First-principles data

[r2SCAN+rVV10] AgMgIn2Te4 (silver magnesium indium telluride) (space group Fmm2): silver 4d density of states at the Fermi energy per eV per silver atom = 0.017, indium 5s density of states at the Fermi energy per eV per indium atom = 0.22, indium 5p density of states at the Fermi energy per eV per indium atom = 0.14, tellurium 5s density of states at the Fermi energy per eV per tellurium atom = 0.021, tellurium 5p density of states at the Fermi energy per eV per tellurium atom = 0.14
[r2SCAN] Sr2Au4Ge3As (space group P-4m2): strontium 4d density of states at the Fermi energy per eV per strontium atom = 0.32, gold 5d density of states at the Fermi energy per eV per gold atom = 0.13, germanium 4s density of states at the Fermi energy per eV per germanium atom = 0.057, germanium 4p density of states at the Fermi energy per eV per germanium atom = 0.54, arsenic 4s density of states at the Fermi energy per eV per arsenic atom = 0.065, arsenic 4p density of states at the Fermi energy per eV per arsenic atom = 0.42
[r2SCAN] YAm4O9 (yttrium americium oxide) (space group Imm2): yttrium 4d density of states at the Fermi energy per eV per yttrium atom = 0.052, americium 6d density of states at the Fermi energy per eV per americium atom = 0.028, americium 5f density of states at the Fermi energy per eV per americium atom = 1.46, oxygen 2p density of states at the Fermi energy per eV per oxygen atom = 0.21
[r2SCAN] Mg2Pd5GaSi2 (magnesium palladium gallium silicide) (space group P4/mbm): palladium 4d density of states at the Fermi energy per eV per palladium atom = 0.19, gallium 4s density of states at the Fermi energy per eV per gallium atom = 0.064, gallium 4p density of states at the Fermi energy per eV per gallium atom = 0.32, silicon 3p density of states at the Fermi energy per eV per silicon atom = 0.45
[r2SCAN+U] CaNiRhO4 (calcium nickel rhodium oxide) (space group C2/c): calcium 3d density of states at the Fermi energy per eV per calcium atom = 0.019, nickel 3d density of states at the Fermi energy per eV per nickel atom = 0.062, rhodium 4d density of states at the Fermi energy per eV per rhodium atom = 0.45, oxygen 2p density of states at the Fermi energy per eV per oxygen atom = 0.10
[r2SCAN] Pd2Cu2Au (space group C2/m): palladium 4d density of states at the Fermi energy per eV per palladium atom = 0.32, copper 3d density of states at the Fermi energy per eV per copper atom = 0.098, gold 5d density of states at the Fermi energy per eV per gold atom = 0.096
[r2SCAN] W-Rh-Sn compound WRh6Sn (space group P4/mmm): tungsten 5d density of states at the Fermi energy per eV per tungsten atom = 0.45, rhodium 4d density of states at the Fermi energy per eV per rhodium atom = 0.54, tin 5s density of states at the Fermi energy per eV per tin atom = 0.034, tin 5p density of states at the Fermi energy per eV per tin atom = 0.15
[r2SCAN+rVV10] K2LaPaTe4 (potassium lanthanum protactinium telluride) (space group P2/m): lanthanum 5d density of states at the Fermi energy per eV per lanthanum atom = 0.31, lanthanum 4f density of states at the Fermi energy per eV per lanthanum atom = 0.045, protactinium 6d density of states at the Fermi energy per eV per protactinium atom = 0.45, protactinium 5f density of states at the Fermi energy per eV per protactinium atom = 1.10, tellurium 5s density of states at the Fermi energy per eV per tellurium atom = 0.002, tellurium 5p density of states at the Fermi energy per eV per tellurium atom = 0.038
[r2SCAN] A15 W3Si: tungsten 5d density of states at the Fermi energy per eV per tungsten atom = 0.44, silicon 3p density of states at the Fermi energy per eV per silicon atom = 0.091
[r2SCAN] V6InSb (vanadium indium antimonide) (space group Pm-3): vanadium 3d density of states at the Fermi energy per eV per vanadium atom = 0.19, indium 5s density of states at the Fermi energy per eV per indium atom = 0.003, indium 5p density of states at the Fermi energy per eV per indium atom = 0.049, antimony 5s density of states at the Fermi energy per eV per antimony atom = 0.003, antimony 5p density of states at the Fermi energy per eV per antimony atom = 0.026
[r2SCAN] V-Ru-Pd compound V2Ru3Pd3 (space group Pmmm): vanadium 3d density of states at the Fermi energy per eV per vanadium atom = 0.69, ruthenium 4d density of states at the Fermi energy per eV per ruthenium atom = 0.78, palladium 4d density of states at the Fermi energy per eV per palladium atom = 0.38
[r2SCAN] TiMnNiAl (space group F-43m): titanium 3d density of states at the Fermi energy per eV per titanium atom = 0.046, manganese 3d density of states at the Fermi energy per eV per manganese atom = 0.038, nickel 3d density of states at the Fermi energy per eV per nickel atom = 0.045, aluminum 3p density of states at the Fermi energy per eV per aluminum atom = 0.012
[r2SCAN] TaNb6Ge (tantalum niobium germanide) (space group R-3m): tantalum 5d density of states at the Fermi energy per eV per tantalum atom = 0.74, niobium 4d density of states at the Fermi energy per eV per niobium atom = 0.74, germanium 4s density of states at the Fermi energy per eV per germanium atom = 0.048, germanium 4p density of states at the Fermi energy per eV per germanium atom = 0.24
[r2SCAN] Sc3AuO (scandium gold oxide) (space group I4/mcm): scandium 3d density of states at the Fermi energy per eV per scandium atom = 0.34, gold 5d density of states at the Fermi energy per eV per gold atom = 0.039, oxygen 2p density of states at the Fermi energy per eV per oxygen atom = 0.010
[r2SCAN] Nb-Mn-Ni compound NbMn2Ni9 (space group P4/mmm): niobium 4d density of states at the Fermi energy per eV per niobium atom = 0.53, manganese 3d density of states at the Fermi energy per eV per manganese atom = 0.18, nickel 3d density of states at the Fermi energy per eV per nickel atom = 0.50
[r2SCAN] Zr-Ru-Ir-Sn compound ZrRuIrSn (space group I-4m2): zirconium 4d density of states at the Fermi energy per eV per zirconium atom = 0.20, ruthenium 4d density of states at the Fermi energy per eV per ruthenium atom = 0.34, iridium 5d density of states at the Fermi energy per eV per iridium atom = 0.22, tin 5s density of states at the Fermi energy per eV per tin atom = 0.023, tin 5p density of states at the Fermi energy per eV per tin atom = 0.13
[r2SCAN+rVV10] K3Ga2As2 (potassium gallium arsenide) (space group Immm): gallium 4s density of states at the Fermi energy per eV per gallium atom = 0.001, gallium 4p density of states at the Fermi energy per eV per gallium atom = 0.48, arsenic 4s density of states at the Fermi energy per eV per arsenic atom = 0.002, arsenic 4p density of states at the Fermi energy per eV per arsenic atom = 0.31
[r2SCAN] Ba-Au-In-Ga compound Ba2Au4In3Ga (space group P-4m2): barium 5d density of states at the Fermi energy per eV per barium atom = 0.69, gold 5d density of states at the Fermi energy per eV per gold atom = 0.090, indium 5s density of states at the Fermi energy per eV per indium atom = 0.055, indium 5p density of states at the Fermi energy per eV per indium atom = 0.76, gallium 4s density of states at the Fermi energy per eV per gallium atom = 0.059, gallium 4p density of states at the Fermi energy per eV per gallium atom = 0.65
[r2SCAN] PdPt3As (space group Cmcm): palladium 4d density of states at the Fermi energy per eV per palladium atom = 0.34, platinum 5d density of states at the Fermi energy per eV per platinum atom = 0.45, arsenic 4s density of states at the Fermi energy per eV per arsenic atom = 0.089, arsenic 4p density of states at the Fermi energy per eV per arsenic atom = 0.22
[r2SCAN] TaCrSi4 (tantalum chromium silicide) (space group C2/m): tantalum 5d density of states at the Fermi energy per eV per tantalum atom = 0.63, chromium 3d density of states at the Fermi energy per eV per chromium atom = 0.79, silicon 3p density of states at the Fermi energy per eV per silicon atom = 0.088
[r2SCAN] β-cerium disulfide: cerium 5d density of states at the Fermi energy per eV per cerium atom = 0.003, cerium 4f density of states at the Fermi energy per eV per cerium atom = 0.099, sulfur 3p density of states at the Fermi energy per eV per sulfur atom = 0.001
[r2SCAN] Ca2Cu3InGa4 (space group P-4m2): calcium 3d density of states at the Fermi energy per eV per calcium atom = 0.37, copper 3d density of states at the Fermi energy per eV per copper atom = 0.11, indium 5s density of states at the Fermi energy per eV per indium atom = 0.027, indium 5p density of states at the Fermi energy per eV per indium atom = 0.27, gallium 4s density of states at the Fermi energy per eV per gallium atom = 0.049, gallium 4p density of states at the Fermi energy per eV per gallium atom = 0.47
[r2SCAN] TaMnB (tantalum manganese boride) (space group P-62m): tantalum 5d density of states at the Fermi energy per eV per tantalum atom = 0.20, manganese 3d density of states at the Fermi energy per eV per manganese atom = 0.74, boron 2p density of states at the Fermi energy per eV per boron atom = 0.072
[r2SCAN] LiYbAs (lithium ytterbium arsenide) (space group Pnma): ytterbium 5d density of states at the Fermi energy per eV per ytterbium atom = 0.035, ytterbium 4f density of states at the Fermi energy per eV per ytterbium atom = 0.51, arsenic 4s density of states at the Fermi energy per eV per arsenic atom = 0.001, arsenic 4p density of states at the Fermi energy per eV per arsenic atom = 0.015
[r2SCAN] Sr3Co4Si4 (strontium cobalt silicide) (space group I-43m): strontium 4d density of states at the Fermi energy per eV per strontium atom = 0.36, cobalt 3d density of states at the Fermi energy per eV per cobalt atom = 0.73, silicon 3p density of states at the Fermi energy per eV per silicon atom = 0.34
[r2SCAN] LaCo2In9 (space group P6/mmm): lanthanum 5d density of states at the Fermi energy per eV per lanthanum atom = 0.96, lanthanum 4f density of states at the Fermi energy per eV per lanthanum atom = 0.16, cobalt 3d density of states at the Fermi energy per eV per cobalt atom = 0.77, indium 5s density of states at the Fermi energy per eV per indium atom = 0.070, indium 5p density of states at the Fermi energy per eV per indium atom = 0.12
[r2SCAN] Hf-Fe-Co compound Hf5Fe4Co (space group P4/mmm): hafnium 5d density of states at the Fermi energy per eV per hafnium atom = 0.28, iron 3d density of states at the Fermi energy per eV per iron atom = 0.30, cobalt 3d density of states at the Fermi energy per eV per cobalt atom = 0.29
[r2SCAN] Sc2WRuC3 (scandium tungsten ruthenium carbide) (space group Cm): scandium 3d density of states at the Fermi energy per eV per scandium atom = 0.39, tungsten 5d density of states at the Fermi energy per eV per tungsten atom = 0.47, ruthenium 4d density of states at the Fermi energy per eV per ruthenium atom = 0.57, carbon 2p density of states at the Fermi energy per eV per carbon atom = 0.14
[r2SCAN] Zr4GaPN2 (space group P-6m2): zirconium 4d density of states at the Fermi energy per eV per zirconium atom = 0.45, gallium 4s density of states at the Fermi energy per eV per gallium atom = 0.028, gallium 4p density of states at the Fermi energy per eV per gallium atom = 0.29, phosphorus 3p density of states at the Fermi energy per eV per phosphorus atom = 0.065, nitrogen 2p density of states at the Fermi energy per eV per nitrogen atom = 0.056
[r2SCAN+rVV10] MoBi2S (molybdenum bismuth sulfide) (space group C2/m): molybdenum 4d density of states at the Fermi energy per eV per molybdenum atom = 0.44, bismuth 6s density of states at the Fermi energy per eV per bismuth atom = 0.026, bismuth 6p density of states at the Fermi energy per eV per bismuth atom = 0.22, sulfur 3p density of states at the Fermi energy per eV per sulfur atom = 0.053
[r2SCAN] Gd-Ni-Al compound GdNiAl (space group P-62m): gadolinium 5d density of states at the Fermi energy per eV per gadolinium atom = 0.66, gadolinium 4f density of states at the Fermi energy per eV per gadolinium atom = 0.041, nickel 3d density of states at the Fermi energy per eV per nickel atom = 0.43, aluminum 3p density of states at the Fermi energy per eV per aluminum atom = 0.52
[r2SCAN] VMo2Mn5B2 (vanadium molybdenum manganese boride) (space group P4/mbm): vanadium 3d density of states at the Fermi energy per eV per vanadium atom = 0.53, molybdenum 4d density of states at the Fermi energy per eV per molybdenum atom = 0.91, manganese 3d density of states at the Fermi energy per eV per manganese atom = 0.77, boron 2p density of states at the Fermi energy per eV per boron atom = 0.14